Simulation summary

Calculations on the (301) surface of Ca8Y (I4/mmm) with r2SCAN yield a workfunction of 3.10 eV.